- La2AgAuIn2Ga4 (C2): r2SCAN meta-GGA E_f -0.60 eV atom⁻¹
- Sn3O4 (P21/c): optB86b-vdW volume 16.5 A^3/atom
- CuAuSb₂Se₄ (I-4): r2SCAN meta-GGA lowest zone-centre optic mode frequency (negative when imaginary) -81.15 1/cm
- hafnium germanate (I4₁/a), uniaxially strained by +2.4% along [100]: DFT (PBEsol) lowest zone-centre optic mode frequency (negative when imaginary) 135.6 1/cm, mean high-frequency relative permittivity 4.790, zero-frequency electronic refractive index (directional average) 2.189
- zinc-blende InP (F-43m), +3.6% shear strain between [001] and [110]: TM energy difference ΔE with respect to the unstrained lattice 4.320 meV atom⁻¹, shearing stress 1.428 GPa
- GaCu₄Fe₃ (P4/mmm), same cell size and shape as Fe₃Co₄Ga: DFT (PBEsol) density of electronic states g(E) within roughly 0.2 eV on either side of the Fermi level 0.667 states/eV per atom, spin polarisation near the Fermi level -44.94 %, max. atomic spin moment ms 2.508 Bohr magnetons
- In₃AsO₄ (P6₃): DFT-LDA computed energy gap 0.88 eV
- CuBaGe₃ (I4mm): DFT-LDA density of electronic states g(E) within roughly 0.2 eV on either side of the Fermi level 0.204 states/eV per atom
- MgSbO2F (P21/m), +2% uniaxial strain along [001]: rVV10 energy difference ΔE with respect to the unstrained lattice 1.209 meV atom⁻¹, uniaxial stress (+ tensile, − compressive) 1.346 GPa
- Zn₃Cd₄S₆Se (R3m), 1 GPa: r2SCAN meta-GGA computed energy gap 1.23 eV
- Sn₂Rh (Fm-3m): PBEsol+DMFT maximum long-time d-shell magnetic moment in the paramagnetic phase 0.031 Bohr magnetons, largest instantaneous d-shell magnetic moment 1.108 Bohr magnetons, mass enhancement m*/m 1.029
- Zn₂Cd₂S₃Se (P3m1): PET-OMat-S (machine-learned potential) lowest zone-centre optic mode frequency (negative when imaginary) 29.30 1/cm, κl,avg (300 K) 3.898 W m-1 K-1, κ_lat ⊥ c at 300 K 4.228 W m-1 K-1, κL,c(300 K) 3.239 W m-1 K-1, direction-averaged lattice contribution to the thermal conductivity at 300 K with every element isotopically pure 3.981 W m-1 K-1
- Ca2ZnNSb (P4/mmm): HSE06 hybrid DFT volume 20.1 A^3/atom
- AlY₂LaN (P4/mmm): r2SCAN meta-GGA volume 23.4 A^3/atom
- Al₄MgY (F-43m): r²SCAN+D3(BJ) volume 19.1 A^3/atom
- SrMg3SnN4 (Cm): DFT (PBEsol) (remark: doubtful) orientationally averaged effective hole mass (harmonic average) 1.131 m0